compound & symmetry & theory & remark & magnetization M [μ_B/atom] \\
\hline
zircon-type yttrium orthoarsenate & - & r²SCAN & - & 0.00 \\
TaGeH & P-6m2 & r²SCAN & - & 0.00 \\
Ga3S4 & Fd-3m & r²SCAN & - & 0.00 \\
Sn2Te3 & R-3m & HSE06 & - & 0.00 \\
Ti2HfO6 & C2/m & r²SCAN & - & 0.00 \\
Pd7AuAs2 & I4/mmm & r²SCAN & - & 0.00 \\
AuGeTe & Pmn21 & optB86b-vdW & - & 0.00 \\
mu-phase Ni7Ta6 & - & r2SCAN+rVV10 & - & 0.00 \\
scheelite-type AgTcO4 & I41/a & r²SCAN & - & 0.00 \\
CuY2Se & R-3m & r2SCAN+rVV10 & the magnetic order is undecided & 0.00 \\
AlPd2Ba & Pmmn & r2SCAN+rVV10 & - & 0.00 \\
InScTe3 & Cmc21 & r2SCAN+rVV10 & - & 0.00 \\